First-principles data

Q: What does PBE give for LiAlO2 (P6_3/mmc)?
A: The minimum optical phonon frequency ω_min at the Γ point (imaginary modes negative) is -222.8 cm-1.

Q: What does PBEsol give for BaMgS2 (R-3m)?
A: The minimum optical phonon frequency ω_min at the Γ point (imaginary modes negative) is 110.2 cm-1.

Task: estimate the optB88-vdW result for Sc6TeSe5 (P3m1).
Answer: minimum optical phonon frequency ω_min at the Γ point (imaginary modes negative) 36.53 cm-1

Q: What does CHGNet 0.3.0 (machine-learned potential) give for TiVO4 (Pmmm)?
A: The minimum optical phonon frequency ω_min at the Γ point (imaginary modes negative) is -135.4 cm-1.

Q: What does PBE give for NaBiS2 (R-3m) (-1% biaxial strain in the (0001) plane)?
A: The minimum optical phonon frequency ω_min at the Γ point (imaginary modes negative) is 86.06 cm-1.

Task: estimate the PBE result for cubic CsPbF3 (remark: doubtful).
Answer: minimum optical phonon frequency ω_min at the Γ point (imaginary modes negative) -48.88 cm-1

Task: estimate the r2SCAN result for a 2D sheet of InSe.
Answer: minimum optical phonon frequency ω_min at the Γ point (imaginary modes negative) 39.72 cm-1

Task: estimate the Stillinger-Weber (force field) result for Cd2Zn2S3Se (P3m1) ((0001) biaxial strain, ε∥ = +3%, ε⊥ = 0).
Answer: minimum optical phonon frequency ω_min at the Γ point (imaginary modes negative) 47.11 cm-1